Computed values

Within PBEsol on HSE06 geometries, the H_i–Ge_Al pair in wurtzite aluminum nitride (charge +1, spin 1/2, about Cs symmetry, nucleus: Al with 4 N at 1.88 to 1.96 Å and 1 H at 1.99 Å, 1.99 Å from the atom with the most spin, mean of 2 alike) (remark: this charge is never the stable one; the isotropic part lacks core polarization) is found to have a ²⁷Al Fermi contact coupling A_iso of -1.42 MHz and a ²⁷Al dipolar hyperfine coupling b (A∥ = a_iso + 2b) of 1.45 MHz.
The v_O–Zn_Al pair in α-aluminum oxide (charge +2, spin 1/2, about C1 symmetry, nucleus: Al with 6 O at 1.84 to 2.00 Å, 1.87 Å from the atom with the most spin) was studied in DD-PBE0 on HSE06 geometries (remark: the isotropic part lacks core polarization), where its ²⁷Al Fermi contact coupling A_iso equals -12.2 MHz and its ²⁷Al dipolar hyperfine coupling b (A∥ = a_iso + 2b) equals -0.43 MHz.